First-principles data

TiTcNiAl in F-43m
functional: MS2
formation energy: -0.58 eV/atom